Ge-I, Tc_Ge defect, in its lowest form at each charge by HSE06 (remark: a charge isn't stable at this strain) => transition level above the valence band top at +2% biaxial strain in the (001) plane in the most favourable orientation (0/-1) -0.046 eV